{"formula": "Cs4LiSnWO3F9", "sg": "R3m", "xc": "r2SCAN", "energy of formation [eV/atom]": -2.87}
{"formula": "AgHgVO4", "sg": "C2/c", "xc": "HSEsol", "energy of formation [eV/atom]": -1.36}
{"formula": "Ni5Ge2Si3", "sg": "P21/c", "xc": "r2SCAN", "energy of formation [eV/atom]": -0.38}
{"formula": "PbMgO3", "sg": "R3c", "xc": "r2SCAN", "energy of formation [eV/atom]": -1.79}
{"formula": "In2Te2Se", "sg": "Imm2", "xc": "r2SCAN+rVV10", "energy of formation [eV/atom]": -0.49}
{"formula": "V28O43", "sg": "P2", "xc": "r2SCAN", "energy of formation [eV/atom]": -2.62}
{"formula": "BiCu6O8", "sg": "Fm-3m", "xc": "r2SCAN", "energy of formation [eV/atom]": -0.78}
{"formula": "Ge2VO6", "sg": "Cmmm", "xc": "r2SCAN+U", "energy of formation [eV/atom]": -2.10}
{"formula": "MoTeO6", "sg": "P321", "xc": "r2SCAN+U", "energy of formation [eV/atom]": -1.45}
{"formula": "Na2AgSb", "sg": "Cmcm", "xc": "r2SCAN+rVV10", "energy of formation [eV/atom]": -0.43}
{"formula": "Ge5Si11", "sg": "P1", "xc": "HSE06", "energy of formation [eV/atom]": 0.01}
{"formula": "ZrO2", "sg": "Pbca", "xc": "r2SCAN", "energy of formation [eV/atom]": -3.68, "experimental value": "ZrO2 (phase not stated): formation enthalpy = -259 kcal/mol (298 K)"}
{"formula": "PtSnGe", "sg": "Cmce", "xc": "r2SCAN", "energy of formation [eV/atom]": -0.28}
{"formula": "InAl4N5", "sg": "Cmc21", "xc": "r2SCAN", "energy of formation [eV/atom]": -1.31}
{"formula": "K2NaSrCaY3Mn4O16", "sg": "P1", "xc": "r2SCAN", "energy of formation [eV/atom]": -2.69}
{"formula": "Ca3Hf5C5O3", "sg": "P4/nmm", "xc": "r2SCAN", "energy of formation [eV/atom]": -1.85}
{"formula": "Rb3MgRh3Sn3O14", "sg": "P1", "xc": "r2SCAN", "energy of formation [eV/atom]": -1.62}
{"formula": "LiSrYMg3N4", "sg": "Pc", "xc": "PBE0", "energy of formation [eV/atom]": -0.87}
{"formula": "MnGa14SnAs16", "sg": "I-42m", "xc": "r2SCAN", "energy of formation [eV/atom]": -0.41}
{"formula": "Ag8Cd3MnGe4Te8Se8", "sg": "C2", "xc": "r2SCAN+rVV10", "energy of formation [eV/atom]": -0.25}
{"formula": "Ti4MoB2HTe", "sg": "P4/mbm", "xc": "r2SCAN", "energy of formation [eV/atom]": -0.60}
{"formula": "maleevite (BaSi2B2O8)", "xc": "r2SCAN", "energy of formation [eV/atom]": -3.00}
{"formula": "Ti7In2B12", "sg": "R-3m", "xc": "r2SCAN", "energy of formation [eV/atom]": -0.97}
{"formula": "Sr7PtSn8O24", "sg": "P4/mmm", "xc": "r2SCANh", "energy of formation [eV/atom]": -2.29}
{"formula": "Pd5Se4", "sg": "P2", "xc": "r2SCAN", "energy of formation [eV/atom]": -0.26}
{"formula": "NaLi4CuAs2", "sg": "R3m", "xc": "r2SCAN", "energy of formation [eV/atom]": -0.60}
{"formula": "CsMgAs", "sg": "P4/nmm", "xc": "r2SCAN+rVV10", "energy of formation [eV/atom]": -0.86}
{"formula": "Zr5TaNi6", "sg": "Amm2", "xc": "r2SCAN", "energy of formation [eV/atom]": -0.40}
{"formula": "TcPt4", "sg": "I4/m", "xc": "r2SCAN", "energy of formation [eV/atom]": -0.12}
{"formula": "Ga2GeTe2", "sg": "P-3m1", "xc": "r2SCAN+rVV10", "energy of formation [eV/atom]": -0.33}
{"formula": "YPd5Bi2", "sg": "I4/mmm", "xc": "r2SCAN", "energy of formation [eV/atom]": -0.54}
{"formula": "CsIr2Ge2", "sg": "I4/mmm", "xc": "r2SCAN", "energy of formation [eV/atom]": -0.32}